{"compound": "bare TiN(100)", "system": "reaction [C7H8N]* + Ru(tmm)(CO)3 → [C7H8N]Ru(tmm)(CO)2* + CO (Ru(tmm)(CO)3 = tricarbonyl(trimethylenemethane)ruthenium) at a full inhibitor layer of p-toluidine (bound by toluidine → C7H8N* + ½ H2; 5.6 per nm²), less one molecule per cell,, 1.78 nm² cell, gas at 10 Pa", "method": "transition-state theory on rev-vdW-DF2//r²SCAN+rVV10", "remark": "not checked against measurements; from a constrained structure, not a true saddle; its electronic state is in doubt; with estimated vibrations", "log10[k(250 °C)/s⁻¹] for the adsorbed precursor state reacting": -77.9}
{"compound": "amorphous HfO2 with 6.7 OH per nm²", "system": "reaction [C4H9S]* + Y(MeCp)3 → MeCp* + [C4H9S]Y(MeCp)2 (Y(MeCp)3 = tris(methylcyclopentadienyl)yttrium) at a full inhibitor layer of butanethiol (bound by BuSH + OH* → C4H9S* + H2O; 3.3 per nm²), 1.19 nm² cell, gas at 10 Pa", "method": "transition-state theory on r²SCAN+rVV10", "remark": "not checked against measurements; crowded by its periodic images; from a constrained structure, not a true saddle; in the adsorbed product the ligand only bridges to the surface; one patch of a glass that a learned potential made; with estimated vibrations", "log10 of the net turnover frequency in s⁻¹ at 150 °C, neglecting competing reactions": -8.2, "log10 of the net turnover frequency in s⁻¹ at 250 °C, neglecting competing reactions": -6.7, "log10 of the net turnover frequency in s⁻¹ at 350 °C, neglecting competing reactions": -6.1}
{"compound": "amorphous SiO2 with a surface F density of 4.1 nm⁻²", "system": "tetrakis(ethylmethylamido)hafnium adsorbed, surface cell area 1.45 nm²", "method": "transition-state theory on r²SCAN+rVV10", "remark": "not checked against measurements; one patch of a glass that a learned potential made; the slab has a lower form", "Arrhenius activation energy of molecular desorption at 250 °C [eV]": 1.09, "log10 of the pre-exponential factor for molecular desorption in s⁻¹ at 250 °C": 21.7, "base-10 logarithm of the rate constant for desorption of the intact molecule in s⁻¹ at 150 °C": 8.7, "base-10 logarithm of the rate constant for desorption of the intact molecule in s⁻¹ at 250 °C": 11.2, "base-10 logarithm of the rate constant for desorption of the intact molecule in s⁻¹ at 350 °C": 12.9}
{"compound": "W(110) with a (2×1) overlayer of 0.5 ML O in threefold hollow sites", "system": "reaction Mo(CO)6 → Mo(CO)5* + CO*, cell footprint 1.13 nm², gas pressure set to 10 Pa", "method": "transition-state theory on rev-vdW-DF2//r²SCAN+rVV10", "remark": "this method missed its lab check on sticking probabilities; a bond of the adsorbed molecule is much longer than in the gas; the product can fall back, so it assumes a further step that takes 1 s", "log10 of the net turnover frequency in s⁻¹ at 150 °C, neglecting competing reactions": -3.6, "log10 of the net turnover frequency in s⁻¹ at 250 °C, neglecting competing reactions": -5.7, "log10 of the net turnover frequency in s⁻¹ at 350 °C, neglecting competing reactions": -7.1, "log10 of the net turnover frequency in s⁻¹ at 450 °C, neglecting competing reactions": -8.1}